compound  symmetry  case  theory  remark  result  measured
TaW2Mo (001) surface  No. 15  t_film = 6.8 Å  WC  -  work function 4.54 eV  -
Nb2S3Se  No. 156  -  rev-vdW-DF2  doubtful  density of states within about 0.4 eV of the Fermi level 0.691 states/eV per atom  -
WSiC2  No. 160  neutral V_{C} defect (4-fold site), 28-atom simulation cell, with respect to the elemental phases  PET-MAD-S 1.6 (machine-learned potential)  -  formation energy 0.59 eV  -
Co2PdNi2 (110) surface  No. 107  t_film = 5.3 Å  r2SCAN  -  work function 4.78 eV  -
W3Mo2 (110) surface  No. 139  t_film = 8.9 Å  r2SCAN  -  calculated band gap 0.00 eV  -
In2Al3As4Sb (11-20) surface  No. 160  t_film = 8.4 Å  PET-MAD-S 1.6 (machine-learned potential)  -  surface energy 0.63 J/m2  -
Re3Se4Cl  No. 2  sheet, N = 2 layers  LDA  -  ionization energy 6.42 eV  -
Hf3Ge2 (100) surface  No. 127  t_film = 10.7 Å  MS2  -  work function 3.91 eV  -
FeSi-type RuSi  P213  (001) surface, 11.8 Å film  PBE  -  mean distance to the nearest neighbour 2.406 Å; distance between the film's outermost nuclei 10.17 Å; shortest distance between two atoms 2.384 Å  -
WCoSi  Pnma  (100) surface, 12.0 Å film  PBE  doubtful: it includes the strain energy of another functional's geometry  surface energy 3.19 J/m2  -
WSeS  No. 156  Bi_{Se} defect (site 3 of 3), 8.33% Bi-doped  PBE+D3(BJ)  -  lattice constant a 3.219 Å; lattice constant c 18.95 Å; mean distance from the doped site to its 3 nearest neighbours 2.864 Å; change in volume per atom 1.710 %  -
wurtzite MgSe  P63mc  -  r2SCAN  -  volume 26.3 Å³/atom  -
TiSiO4  Cmmm  (100) surface, 12.6 Å film  TPSS  -  ionization energy 7.64 eV  -
Ga3PAs2  No. 44  -  PBEsol  -  formation energy -0.34 eV/atom  -
cubic BaSnO3  No. 221  neutral V_{Sn} defect, calculated in a cell of 40 atoms  PBE  doubtful: the moment doesn't fit the electron count, so bands are partly filled on this k-mesh  net spin moment of the cell 3.333 μB; largest spin moment on one atom 0.270 μB  -
SrMg2N2  No. 164  S_{N} defect, site fraction 1/12  PBE  doubtful  net spin moment of the cell 0.187 μB; largest spin moment on one atom 0.013 μB  -
Co3Fe2NiP4  Pmm2  -  LDA  doubtful: it includes the strain energy of another functional's geometry  formation energy -0.60 eV/atom  -
HfZrO4  I41/a  (110) surface, 5.4 Å film  RPBE  doubtful: it includes the strain energy of another functional's geometry  surface energy 1.28 J/m2  -
SiGe  Cm  Sb substituting for Ge (next to 1 Ge and 3 Si), under -1% of biaxial strain in the (10-10) plane ({211} on the underlying cubic axes), 1 in 27  r2SCAN  doubtful: it includes the strain energy of another functional's geometry  substitution energy 1.11 eV  -
Sb4SeTe5 (010) surface  No. 8  t_film = 4.2 Å  PBE+D3(BJ)  -  ionization energy 4.53 eV  -
GeTe  Pnma  (100) surface, 18.0 Å film  PBE  -  electron affinity 3.67 eV  GeTe (R3m): electron affinity 4.2 eV (2e+20 carriers per cm³, from Al-Al2O3-GeTe junction, tunnelling)
Al2GeSiO7 (010) surface  No. 8  t_film = 7.8 Å  SCAN  -  electron affinity 4.17 eV  -
P  -  Ge_{P} defect in a sheet, site fraction 1/32  PBEsol  -  net spin moment of the cell 1 μB; largest spin moment on one atom 0.218 μB  -
HfWMo2SeTe7  No. 6  -  PBE  -  calculated band gap 0.00 eV  -